Computed values

Within GLLB-SC, an atomically thin sheet of CaH₄ZnO₄ (+1% biaxial strain in its plane) (remark: doubtful) is found to have a hole mass (harmonic mean over directions) of 1.535 m_e.
TiCr₃S₆ (No. 146) was studied in DFT (r2SCAN), where its density of states within about 0.2 eV of the Fermi level equals 0.482 states/eV per atom, its spin polarisation near the Fermi level equals 84.53 % and its largest spin moment on one atom equals 2.873 μB.